First-principles data

formula & system & theory & remark & result \\
\hline
amorphous InGaZnO4 & Zn atom (neighbours O at 1.89, 2.04, 2.07, 2.11 and 2.37 Å; nearest metal Zn at 2.93 Å; 2.5 Å from the defect) at interstitial H (charge +1; as a hydroxyl; nearest metals In at 2.5 Å, Zn at 2.5 Å, Zn at 2.5 Å, Ga at 2.8 Å and Zn at 3.1 Å) & LAK on r²SCAN geometries & such values missed their lab check; a learned potential made the glass & electric quadrupole interaction constant C_Q(⁶⁷Zn) -17.9 MHz; quadrupolar asymmetry parameter η$_{Q}$ 0.15 \\
O_i point defect near the interface of a-Al$_{2}$O$_{3}$ on a-InGa$_{3}$Zn$_{2}$O$_{8}$ & 1.9 Å into the amorphous InGa3Zn2O8 from interface 1, bonded to 2 Ga + 1 Zn at charge +1, bonded to 1 Ga + 1 In + 1 Zn at charge -2 & HISS & one site in one model; shallow levels aren't counted; includes a wider rearrangement of the stack; the defect moves or rebonds away from this site & preferred charge state for a Fermi level at the valence band top of amorphous InGa$_{3}$Zn$_{2}$O$_{8}$ 1 e; q(E$_{F}$ = E$_{CBM}$), a-InGa$_{3}$Zn$_{2}$O$_{8}$ -2 e \\
otherwise hydrogen-covered silicon (110) face & band of the antisymmetric Ge-H stretch of GeH3 bonded to Ge (2 modes per cell) at the reacting site after the step Ge2H6(g) → Ge2H5* + H* (at two bonded surface atoms (bare Si and bare Si)), simulation cell of 1.3 nm² & PBEsol & the product may have lower forms & mean internuclear distance r of the bonds taking part in the stretch 1.535 Å \\
non-crystalline Ga$_{2}$O$_{3}$ & Ga atom (bonded to 6 O; 3.92 Å from the defect) at interstitial H (charge -1; as a hydroxyl; nearest metals Ga at 2.4 Å, Ga at 2.5 Å, Ga at 2.6 Å, Ga at 2.6 Å and Ga at 2.9 Å) & HSE06 on r²SCAN geometries & such values missed their lab check; a learned potential made the glass; metals trap two of the electrons; includes a lasting rearrangement of the glass & ⁷¹Ga QCC (C_Q) -26.1 MHz \\